First-principles data

Crystal	Space group	System	Method	Remark	Result
CrW$_2$	-	thin film exposing the (101) face, ~12 Å thick ({310} of the parent cubic lattice)	r2SCAN meta-GGA	-	N(E) within ~0.2 eV of E$_F$ 0.661 states/eV per atom
rhombohedral Au$_2$SbTe	R$\bar{3}$m, no. 166	(11$\bar{2}$0) slab, d$_{slab}$ = 4.0 Å	mTASK	doubtful	N(E) within ~0.2 eV of E$_F$ 0.283 states/eV per atom
orthorhombic Ga$_3$Ru$_2$Ca	Cmcm, no. 63	(110) slab, d$_{slab}$ = 12.1 Å	r2SCAN meta-GGA	-	N(E) within ~0.2 eV of E$_F$ 0.539 states/eV per atom
tetragonal In$_2$Ir	I4/mcm, no. 140	(101) slab, d$_{slab}$ = 4.3 Å	r2SCAN meta-GGA	-	N(E) within ~0.2 eV of E$_F$ 0.403 states/eV per atom
WTaAs3	C2/m	-	r2SCAN meta-GGA	-	N(E) within ~0.2 eV of E$_F$ 0.372 states/eV per atom
CrRu2	P63/mmc	(10-10) surface, 14.2 Å film	DFT-LDA	-	N(E) within ~0.2 eV of E$_F$ 0.835 states/eV per atom; spin polarization near E$_F$ 15.23 %; maximum site-projected spin moment 2.258 Bohr magnetons
tetragonal Al$_4$RhRu$_3$	I4/mmm, no. 139	(100) slab, d$_{slab}$ = 10.5 Å	r2SCAN+D3(BJ)	doubtful	N(E) within ~0.2 eV of E$_F$ 0.651 states/eV per atom
orthorhombic In$_2$BPAs$_2$	Imm2, no. 44	-	r2SCAN meta-GGA	-	N(E) within ~0.2 eV of E$_F$ 0.031 states/eV per atom
Ti4AlSiN2	P-6m2	(11-20) surface, 7.4 Å film	HSE12s	-	N(E) within ~0.2 eV of E$_F$ 0.431 states/eV per atom
orthorhombic AlRuZr	Cmcm, no. 63	(100) slab, d$_{slab}$ = 4.1 Å	r2SCAN+SOC	-	N(E) within ~0.2 eV of E$_F$ 0.845 states/eV per atom
rhombohedral PdIr$_2$Y$_4$	R$\bar{3}$m, no. 166	(0001) slab, d$_{slab}$ = 15.6 Å	vdW-DF-C09	-	N(E) within ~0.2 eV of E$_F$ 0.588 states/eV per atom
LaCaSi$_2$	-	thin film exposing the (001) face, with a thickness of about 13 Å, orientation given in the ordered crystal's own axes	WC	-	N(E) within ~0.2 eV of E$_F$ 0.482 states/eV per atom
tetragonal Al$_5$CoRu$_4$	P4/mmm, no. 123	-	DFT (PBEsol)	-	N(E) within ~0.2 eV of E$_F$ 0.740 states/eV per atom
tetragonal InAgAuPd	I$\bar{4}$m2, no. 119	(100) slab, d$_{slab}$ = 10.4 Å	optPBE-vdW	doubtful	N(E) within ~0.2 eV of E$_F$ 0.385 states/eV per atom
monoclinic Cu$_6$Pt$_2$Mn	C2/m, no. 12	-	DFT (PBEsol)	not the ground state	N(E) within ~0.2 eV of E$_F$ 0.376 states/eV per atom; spin polarization near E$_F$ -4.75 %; maximum site-projected spin moment 3.471 Bohr magnetons
CaCo2SiP	I4mm	(100) surface, 3.8 Å film	r2SCAN meta-GGA	-	N(E) within ~0.2 eV of E$_F$ 0.675 states/eV per atom
cubic AuPtScMg	F$\bar{4}$3m, no. 216	(110) slab, d$_{slab}$ = 6.9 Å	HSE06 hybrid DFT	-	N(E) within ~0.2 eV of E$_F$ 0.562 states/eV per atom
tetragonal PbCa	P4/mmm, no. 123	(110) slab, d$_{slab}$ = 10.1 Å	DFT (PBEsol)	doubtful	N(E) within ~0.2 eV of E$_F$ 0.485 states/eV per atom
Ga$_2$Mg	-	thin film exposing the (0001) face, ≈10 Å thick, Ga → Al substitution at the outermost Ga sites	DFT (PBEsol)	doubtful	N(E) within ~0.2 eV of E$_F$ 0.462 states/eV per atom
cubic zirconium trialuminide	-	(111) slab, d$_{slab}$ = 9.4 Å	DFT (PBEsol)	-	N(E) within ~0.2 eV of E$_F$ 0.358 states/eV per atom
monoclinic NbZr$_2$Se$_6$	C2/m, no. 12	2D slab, 2-layer	DFT-LDA	-	N(E) within ~0.2 eV of E$_F$ 0.391 states/eV per atom
monoclinic Nb$_2$Ti$_2$C$_3$	C2/m, no. 12	(001) slab, d$_{slab}$ = 15.8 Å	DFT (PBEsol)	-	N(E) within ~0.2 eV of E$_F$ 0.555 states/eV per atom
cubic RhMnSb	F$\bar{4}$3m, no. 216	(110) slab, d$_{slab}$ = 4.2 Å	WC	-	N(E) within ~0.2 eV of E$_F$ 0.704 states/eV per atom; spin polarization near E$_F$ -34.37 %; maximum site-projected spin moment 3.834 Bohr magnetons
AlB2-type yttrium disilicide	-	-	DFT-LDA	-	N(E) within ~0.2 eV of E$_F$ 0.616 states/eV per atom; average v$_F$ 6.688 10⁵ m/s
trigonal In$_6$Ni$_3$Pd	P3m1, no. 156	(11$\bar{2}$0) slab, d$_{slab}$ = 8.8 Å	r2SCAN+rVV10	doubtful	N(E) within ~0.2 eV of E$_F$ 0.420 states/eV per atom
AlSr	-	thin film exposing the (11$\bar{2}$0) face, ≈9 Å thick, Al → Sn substitution at the outermost Al sites	optB88-vdW	-	N(E) within ~0.2 eV of E$_F$ 0.585 states/eV per atom
tetragonal Ag$_4$PdCa$_5$	P4/mmm, no. 123	(101) slab, d$_{slab}$ = 14.1 Å	HISS	-	N(E) within ~0.2 eV of E$_F$ 0.437 states/eV per atom
MnFe3Ni	R3m	(11-20) surface, 4.8 Å film	r2SCAN meta-GGA	-	N(E) within ~0.2 eV of E$_F$ 0.779 states/eV per atom; spin polarization near E$_F$ -48.84 %; maximum site-projected spin moment 3.789 Bohr magnetons
TiNb2Ru3	P-3m1	(11-20) surface, 8.8 Å film	rev-vdW-DF2	doubtful	N(E) within ~0.2 eV of E$_F$ 0.652 states/eV per atom
hexagonal InTi$_4$SbN$_2$	P$\bar{6}$m2, no. 187	(11$\bar{2}$0) slab, d$_{slab}$ = 6.3 Å	DFT (PBEsol)	-	N(E) within ~0.2 eV of E$_F$ 0.649 states/eV per atom
ScGe2	Cmcm	(100) surface, 7.7 Å film	DFT-LDA	-	N(E) within ~0.2 eV of E$_F$ 0.589 states/eV per atom
tetragonal TaSiP	P4/nmm, no. 129	(100) slab, d$_{slab}$ = 6.8 Å	mBEEF	-	N(E) within ~0.2 eV of E$_F$ 0.386 states/eV per atom